DFT results

According to MACE-MPA-0+D3(BJ) (machine-learned potential), BiSb3S6 [Cm] has an average volume per atom of 24.2 Å3/atom.